Within LDA, O2Rh [R-3m] is found to have a mean density of states in a window of roughly ±0.2 eV centred on EF of 0.924 states/eV per atom and a ⟨vF⟩ of 2.090 10⁵ m/s.

Rh4Zn3As [I4/mmm] was studied in PBEsol+DMFT, where its maximum dynamically screened moment of a d shell in the paramagnetic state equals 0.033 μ_B, its instantaneous d-shell moment (maximum over sites) equals 1.107 μ_B and its quasiparticle mass renormalization equals 1.107.

Within r²SCAN, C2Cr3N5Ti4 [R3m] is found to have a density ρ of 5.552 g/cc, an average nearest-neighbor distance of 2.095 Å, a unit-cell edge length a of 3.000 Å, a c-axis length of 50.82 Å and a ⟨d⟩ from the Ti site to its 6 NNs of 2.121 Å.

ordered TiSe0.5S0.5 [P-3m1] was studied in r2SCAN+rVV10, where its ΔEf equals -1.47 eV per atom.

C20H20F6O4PS12 [P-1] (at 3 gigapascals) was studied in optB86b-vdW, where its mean density of states in a window of roughly ±0.4 eV centred on EF equals 0.060 states/eV per atom.

Within RPA@r2SCAN, AsBrTe [P21/m] is found to have a ΔEf of -0.25 eV per atom.

Within r²SCAN, AuMo2Se4 [Fd-3m] (remark: not the ground state) is found to have a compression modulus of 83 GPa.

CrZr5 [Cmmm] was studied in r²SCAN, where its mean density of states in a window of roughly ±0.2 eV centred on EF equals 1.178 states/eV per atom, its degree of spin polarisation around EF equals -12.96 % and its maximum local spin moment equals 3.369 μ_B.

SrLaPt2P2 [P-3m1] (+2% biaxial strain in the (0001) plane) was studied in HSEsol, where its computed band gap equals 0.00 eV.

Sn2GeTe6 [P-3m1] was studied in HSE06, where its computed band gap equals 0.00 eV.

Pu [Fddd] (biaxial ε∥ = +2.4%, (010) plane) was studied in r²SCAN, where its lattice parameter b equals 5.453 Å, its density ρ equals 22.86 g/cc, its average nearest-neighbor distance equals 2.409 Å, its min. Pu–1NN distance equals 2.409 Å, its longest Pu bond length in the first coordination shell equals 2.409 Å and its perpendicular strain ε⊥ along the (010) normal equals -2.188 %. Experimentally, unstrained Pu (γ, Fddd) has a density of 17.14 g/cm³ (phase stable 206-319 C).

Al3Pt3Ti2 [R-3m] was studied in PBEsol, where its ΔEf equals -0.72 eV per atom.

Within optPBE-vdW, PdSe6V2 [C2/m] (remark: doubtful: it includes the strain energy of another functional's geometry) is found to have a ΔEf of -0.52 eV per atom.

Within HSE06, HfNi2PdSi4 [Pm] is found to have a mean density of states in a window of roughly ±0.2 eV centred on EF of 0.315 states/eV per atom.

fcc Ir (biaxial ε∥ = -3%, (110) plane) was studied in PET-OMAD-S (machine-learned potential), where its elastic strain energy equals 69.80 meV per atom and its avg. in-plane stress (+ = tension) equals -26.73 GPa.

Within PBEsol+D3(BJ), AgS2Sb [P4mm] is found to have a ΔEf of -0.28 eV per atom. As measured, AgS2Sb (phase not stated) has a formation enthalpy of -103 kJ/mol, or -0.267 eV/atom (298 K, EMF).

Within r²SCAN, NiSn4 [P3121] is found to have a compression modulus of 66 GPa.

Within rSCAN, Au2InSb2 [P63/mmc] (remark: doubtful) is found to have a mean density of states in a window of roughly ±0.2 eV centred on EF of 0.350 states/eV per atom.

Within HISS, AgK5O2Se [P4/mmm] (-1% [001] uniaxial strain) (remark: doubtful) is found to have a CBM effective mass of 1.12 mₑ.

CrB-type BMn (biaxial ε∥ = +1%, (001) plane) was studied in PBEsol+DMFT, where its maximum dynamically screened moment of a d shell in the paramagnetic state equals 1.138 μ_B, its instantaneous d-shell moment (maximum over sites) equals 2.182 μ_B and its quasiparticle mass renormalization equals 2.775.

I2Br [C2] (-1% uniaxial strain along [100]) was studied in evGW0@r2SCAN (remark: doubtful: the step to a band edge, which was taken from another method's bands, may not hold here), where its computed minimum direct band gap equals 3.046 eV.

CaO6Sn2Zn3 [P4mm] was studied in rev-vdW-DF2, where its volume equals 16.2 Å³/atom.

Within r²SCAN, CuLa2NiSi4 [Amm2] (+2.4% equibiaxial strain in (001), other strain components zero) is found to have a mean density of states in a window of roughly ±0.2 eV centred on EF of 0.289 states/eV per atom, an elastic strain energy of 14.69 meV per atom and an avg. in-plane stress (+ = tension) of 5.068 GPa.

Within r²SCAN, Li2HfF6 [P-31m] (at 6 GPa) is found to have a unit-cell edge length a of 4.806 Å, a c-axis length of 4.539 Å, a density ρ of 5.604 g/cc, an average nearest-neighbor distance of 1.943 Å, a min. F–1NN distance of 1.936 Å and a longest F bond length in the first coordination shell of 1.997 Å. When Li2HfF6 (Li2ZrF6 type, P-31m) at ambient pressure is measured, a = 4.969, c = 4.637 Å.

Within r²SCAN, MoNb5Co4Ni2 [Imm2] is found to have a magnetic moment of 0.43 μB per atom.

Co4Ni3Pt3 [P3m1] was studied in MACE-MPA-0 (machine-learned potential), where its ΔEf equals 0.02 eV per atom.

Within r²SCAN, Cs2YScO4 [P-3m1] is found to have a compression modulus of 93 GPa.

Within MACE-MPA-0 (machine-learned potential), AlMoTi2 [P4/mmm] is found to have a ΔEf of -0.34 eV per atom.

Ca2Pd9Sr [R-3m] was studied in MACE-MPA-0 (machine-learned potential), where its volume equals 19.3 Å³/atom.

Within r2SCAN-L, Ca3MoO9Y2 [P-3m1] (remark: doubtful) is found to have a CBM effective mass of 0.88 mₑ.

Within r²SCAN, KLaO6SnZr [I-4] (biaxial ε∥ = +1%, (110) plane) is found to have a perpendicular strain ε⊥ along the (110) normal of -0.686 %.

Within PET-OMAD-S (machine-learned potential), CuLaS3Sr [Cmcm] (under uniaxial strain of +1.6% in the [010] direction, other dimensions fixed) is found to have an elastic strain energy of 1.094 meV per atom and a uniaxial stress (tension positive) of 0.968 GPa.